DFT results

| Compound | Symmetry | Case | Theory | Remark | Result |
|---|---|---|---|---|---|
| epsilon-Cu3Sn | Pmmn, #59 | at 3 GPa | DFT (LDA) | doubtful: the k-mesh, or the interpolation on it, may be too coarse | N(E) within ~0.2 eV of EF 0.278 states/eV per atom |
| Ge2C3 | R3m, #160 | -0.75% biaxial strain in the (0001) plane | r²SCAN+rVV10 | - | N(E) within ~0.2 eV of EF 0.119 states/eV per atom; E_strained − E_unstrained 1.805 meV/atom; avg. in-plane stress (+ = tension) -3.247 GPa |
| Ta3WC4 | C2/m, #12 | - | DFT-r2SCAN | - | N(E) within ~0.2 eV of EF 0.295 states/eV per atom |
| TaZn2 | Fd-3m, #227 | on the lattice of MgZn2 | WC | - | N(E) within ~0.2 eV of EF 0.460 states/eV per atom |
| Y3ScCu4 | Im-3m, #229 | -1.5% biaxial strain in the (001) plane | DFT-PBE | - | N(E) within ~0.2 eV of EF 0.650 states/eV per atom; E_strained − E_unstrained 3.325 meV/atom; avg. in-plane stress (+ = tension) -1.791 GPa |
| EuSrO2 | P4/mmm | - | DFT (LDA) | - | N(E) within ~0.2 eV of EF 0.499 states/eV per atom; mean Fermi velocity ⟨vF⟩ 1.167 10⁵ m/s; spin polarisation near the Fermi level 81.94 %; largest local magnetic moment (spin contribution) 6.714 Bohr magnetons |
| Pt2Co2SiGe3 | Pm, #6 | - | DFT (LDA) | doubtful | N(E) within ~0.2 eV of EF 0.247 states/eV per atom |
| CrN | P-6m2 | +2.4% biaxial strain in the (11-20) plane | TPSS | - | N(E) within ~0.2 eV of EF 0.740 states/eV per atom; mean Fermi velocity ⟨vF⟩ 3.221 10⁵ m/s |